Simulation summary

- CaIrSn (space group P31m, trigonal): r2SCAN density of states within about 0.4 eV of the Fermi level 0.456 states/eV per atom
- Zr2PdGa (space group P4/mmm, tetragonal), Al_Ga defect, 25% Al-doped: r2SCAN+SOC density of states within about 0.4 eV of the Fermi level 0.733 states/eV per atom